- TiSnN2 [No. 166], at 15 gigapascals: GGA-PBEsol ΔV/V0 -7.342 %
- PbSrSn2O6 [P-6m2], at 3 GPa: r²SCAN ΔV/V0 -3.422 %